DFT results

[PBEsol] Mg6Au2Pd [#164]: C33 = 139.9 GPa, C44 = 14.10 GPa, νH = 0.361, polycrystalline longitudinal sound velocity = 3.774 km s⁻¹, transverse acoustic velocity vT in polycrystalline form = 1.758 km s⁻¹, elastic-constant Debye temperature TD = 224.8 K